Computed values

Formula & Space group & System & Theory & Remark & Result \\
\hline
cubic Cu1 Ni1 Rh1 Zn1 (110) surface & F$\bar{4}$3m & 4.1 Å thick film & vdW-DF-cx & doubtful: the smearing may have much effect on the result & spin polarisation of the electronic states near the Fermi level -38.80 %; largest on-site spin moment 0.377 μ_B \\
rhombohedral Ag1 Co3 Cu3 (11$\bar{2}$0) surface & R3m & 3.8 Å thick film & r2SCAN & doubtful & spin polarisation of the electronic states near the Fermi level -54.81 % \\
Cu3Au-type MnPt$_{3}$ & - & - & HSE12 & doubtful & spin polarisation of the electronic states near the Fermi level 7.75 % \\
hexagonal Co3 Si1 & P6$_{3}$/mmc & Ag$_\text{Si}$, 1 out of 6 & r2SCAN & - & spin polarisation of the electronic states near the Fermi level -63.53 %; net spin magnetization integrated over the cell 26.36 μ_B; largest on-site spin moment 1.754 μ_B \\
tetragonal Al2 Fe1 Sc1 (110) surface & P4/mmm & 4.1 Å thick film & r2SCAN & doubtful & spin polarisation of the electronic states near the Fermi level -25.29 % \\
FeNiSnO4 & Imma & Bi substituting for Fe, 1 in 4 & r2SCAN & - & spin polarisation of the electronic states near the Fermi level -8.42 %; net spin magnetization integrated over the cell 4.633 μ_B; largest on-site spin moment 3.380 μ_B \\
hexagonal Co1 Cu3 (11$\bar{2}$0) surface & P$\bar{6}$m2 & 3.7 Å thick film & r2SCAN & - & spin polarisation of the electronic states near the Fermi level -43.18 %; largest on-site spin moment 2.069 μ_B \\
gamma-gadolinium trihydride & - & neutral V$_\text{H}$ (5-fold site), calculated in a cell of 24 atoms & HSE06 & doubtful & spin polarisation of the electronic states near the Fermi level 73.24 % \\
monoclinic Hf2 S10 V1 Zr2 & C2/m & neutral Hf$_\text{Zr}$, calculated in a cell of 30 atoms & r2SCAN+D3(BJ) & - & spin polarisation of the electronic states near the Fermi level 83.72 %; net spin magnetization integrated over the cell 2 μ_B; largest on-site spin moment 1.085 μ_B \\
tetragonal Ca1 Fe4 Si4 Zr1 & P4/mmm & neutral V$_\text{Zr}$, calculated in a cell of 40 atoms & HSE12s & - & spin polarisation of the electronic states near the Fermi level -8.98 %; largest on-site spin moment 2.871 μ_B \\
cubic Au1 Cu4 U1 & F$\bar{4}$3m & Zn$_\text{Cu}$, 25% Zn-doped & PBEsol & not the ground state & spin polarisation of the electronic states near the Fermi level 88.24 % \\
rhombohedral Mn3 Sn2 (10$\bar{1}$1) surface & R$\bar{3}$m & 4.5 Å thick film & PBEsol & not the ground state; doubtful: the cells may be in different spin or electronic states, so their differences needn't come from the stated change & spin polarisation of the electronic states near the Fermi level -22.92 %; largest on-site spin moment 2.666 μ_B \\